Simulation summary

Formula  Space group  Case  Method  Result
SrPbSn2O6  P4/mmm  -  DFT (PBEsol)  lowest ω_opt(Γ) (< 0 if imaginary) -90.24 cm⁻¹
SbTaAs2Cl2  P3m1, #156  -  PBE+D3(BJ)  unit-cell parameter a 3.478 angstrom; lattice parameter c 12.92 angstrom; mass density 6.422 g cm⁻³; average nearest-neighbour interatomic distance 2.684 angstrom; shortest center-to-vertex distance in the Sb coordination polyhedron 2.720 angstrom; maximum first-shell bond length around antimony 2.928 angstrom
thallium iodide  -  2D form, +1.5% biaxial strain in its plane  DFT (PBEsol)  E_strained − E_unstrained 2.288 meV/atom; avg. in-plane σ2D (tension > 0) 0.452 N/m
BeVN2  P63/mmc, #194  -  MACE-MPA-0 (machine-learned potential)  lowest ω_opt(Γ) (< 0 if imaginary) -125.7 cm⁻¹